DFT results

EAM (force field) gives Au<sub>3</sub>PdPt<sub>8</sub> (C2/m, #12) a cell volume per atom of 15.5 Å³/atom.
vdW-DF2 predicts that C<sub>3</sub>SiTiW (P3m1, #156) has an E<sub>form</sub> of -0.02 eV per atom.